Within BEEF-vdW, Pb2Cd2SSe3 (Cm) (under 1.5 GPa) (remark: doubtful) is found to have a me* of 0.21 m_e. Within rev-vdW-DF2, SnH2F2 (C2/c) (at 1 GPa) is found to have a me* of 0.90 m_e. Within LDA, Mg8SeTe7 (Pmm2) (+3% [010] uniaxial strain) is found to have a me* of 0.16 m_e. Within MGGAC, InBN2 (P3m1) is found to have a me* of 0.21 m_e. SiN2 (Pa-3) was studied in GFN1-xTB (tight binding), where its me* equals 1.91 m_e. Y3Ta2N5O2 (I4/mmm) (at 15 GPa) was studied in GGA-PBEsol (remark: doubtful: the gap is so narrow that the bands may be inverted), where its me* equals 0.08 m_e. Within r2SCAN+D4, C6H3Cl2NO2 (P2_1/m) (under 6 GPa) is found to have a me* of 1.77 m_e. Within AK13, CaHgPH (P6_3mc) is found to have a me* of 0.31 m_e.